## HfAg2BaSe4 (I222)
r2SCAN results
volume: 28.5 Å³ per atom

## NaScTe2 (R3m), on the lattice of ScAgTe2
B1WC results
calculated smallest direct gap: 2.393 eV

## RbAg3Mg4Sb4 (I4mm)
MS-B86bl results
formation energy: -0.20 eV per atom

## PbSi2CGe2 (P3m1), +2% biaxial strain in the (11-20) plane
r2SCAN results
strain normal to the (11-20) plane: -0.815 %

## rock-salt BaO (Fm-3m)
r2SCAN results
lattice constant a: 5.542 Å
density: 5.981 g/cm³
mean distance to the nearest neighbour: 2.771 Å
mean distance from Ba to its 6 nearest neighbours: 2.771 Å
experimental value: a = 5.53 Å (rock salt), density 6.02 g/cm³ (halite type)

## TaCoO3 (R-3)
LDA results
largest spin moment on one atom: 1.904 μB

## Sn2ReZrS8 (C2/m)
PET-MAD-S 1.6 (machine-learned potential) results
lowest optical phonon at the zone centre (negative if imaginary): 49.35 cm⁻¹

## Cu2LiAsS4 (I-42m)
PBEsol results
elastic Debye temperature: 326.1 K

## ZnCaSr (P4/nmm)
HSE06 results
density of states within about 0.2 eV of the Fermi level: 0.861 states/eV per atom

## RbRhO2 (R-3m)
rMGGAC results
remark: doubtful
electron effective mass: 1.16 electron masses

## HfCd2O4 (C2/m)
PBEsol results
calculated smallest direct gap: 1.793 eV

## Zn2MnBa2P2O2 (I4/mmm)
PBEsol results
bulk modulus: 72 GPa

## AlGe2Sb (I-42d), +0.8% biaxial strain in the (001) plane
LAK results
volume: 28.1 Å³ per atom

## Cu2GaAlS3Se (P1)
HSE06 results
calculated band gap: 2.38 eV

## Ag2ZnSiO4 (Pc), +1% uniaxial strain along [001]
PBEsol results
lowest optical phonon at the zone centre (negative if imaginary): 41.08 cm⁻¹

## Co3RuSc2 (R-3m)
SCAN+rVV10 results
magnetic moment: 0.71 μB per atom